Task: estimate the rVV10 result for AuGaSb2Te5 (P-3m1) (P-3m1 order with 33% unlike pairs).
Answer: heat of formation -0.10 eV per atom

Task: estimate the rev-vdW-DF2 result for vanadium disulfide (P-3m1) (remark: doubtful: it includes the strain energy of another functional's geometry).
Answer: heat of formation -1.03 eV per atom

Task: estimate the DFT-PBEsol result for Ag2CuIn (Pmn2_1).
Answer: heat of formation -0.01 eV per atom

Q: What does SevenNet-l3i5 (machine-learned potential) give for GdGaO3 (C2/m)?
A: The heat of formation is -2.52 eV per atom.

Task: estimate the DFT-PBEsol result for O9Ti4Y2 (R3).
Answer: heat of formation -3.08 eV per atom

Q: What does optB88-vdW give for GeSSe (P3m1)?
A: The heat of formation is -0.22 eV per atom.

Task: estimate the PBE+D3(BJ) result for Zr4SSe6Te (P3m1).
Answer: heat of formation -1.32 eV per atom

Task: estimate the rev-vdW-DF2 result for GeO4Pb3 (Cm).
Answer: heat of formation -1.21 eV per atom

Task: estimate the DFT (r2SCAN) result for HfO8Sn3 (Cm) (remark: doubtful: it includes the strain energy of another functional's geometry).
Answer: heat of formation -2.30 eV per atom

Q: What does DFT-PBEsol give for InGa5As2N8 (P-42m)?
A: The heat of formation is -0.01 eV per atom.

Task: estimate the PBE+D3 result for CdF8Mg3 (Pm-3m).
Answer: heat of formation -3.24 eV per atom

Task: estimate the DFT (LDA) result for BiScSTe2 (R3m).
Answer: heat of formation -0.90 eV per atom